First-principles data

Sc₂AlInSi₄O₁₄ (C2) | MS2 (remark: doubtful: it includes the strain energy of another functional's geometry) | ScInSi₂O₇–ScAlSi₂O₇ mixing energy (C2 endmembers as reference) 12.96 meV per atom